Simulation summary

r²SCAN+SOC predicts that the (101) surface of V8Mo in I4/mmm (11.3 Å film) has an electronic density of states near the Fermi level (within about 0.2 eV) of 1.274 states/eV per atom.
HSE06 gives a thin (110)-oriented layer of ZnAgTi₄ (about 8 Å thick, with Au for the outermost Ag) an electronic density of states near the Fermi level (within about 0.2 eV) of 0.392 states/eV per atom, a spin polarization ratio near the Fermi energy of 18.41 % and a maximum spin magnetic moment on a single atom of 1.157 μ_B.
HSE06 gives a (001)-oriented CoNb surface in Pnma (10.0 Å film) an electronic density of states near the Fermi level (within about 0.2 eV) of 0.494 states/eV per atom.
HSE12s gives a (100)-oriented Ru₅V₃ surface in Pbam (13.0 Å film) an electronic density of states near the Fermi level (within about 0.2 eV) of 0.361 states/eV per atom.
r²SCAN predicts that a (110)-oriented Co₅Si surface in P4/mmm (3.6 Å film) has an electronic density of states near the Fermi level (within about 0.2 eV) of 0.690 states/eV per atom, a spin polarization ratio near the Fermi energy of -48.90 % and a maximum spin magnetic moment on a single atom of 1.914 μ_B.
r²SCAN+rVV10+SOC gives a (10-11)-oriented Mo₂Ti surface in P-3m1 (8.9 Å film) an electronic density of states near the Fermi level (within about 0.2 eV) of 1.171 states/eV per atom.
OFR2 gives a (11-20)-oriented GaZr₂C surface in R-3m (9.9 Å film) an electronic density of states near the Fermi level (within about 0.2 eV) of 0.635 states/eV per atom.
HSE06 gives a (001)-oriented PdSbF₆ surface in Fm-3m (8.3 Å film) (remark: doubtful: the cells may be in different spin or electronic states, so their differences needn't come from the stated change) an electronic density of states near the Fermi level (within about 0.2 eV) of 0.349 states/eV per atom.